r2SCAN, contact part run on tetragonal Sr₄Fe₄O₁₁ (P4/mmm), element: Fe finished: contact hyperfine field at Fe = 22.3 T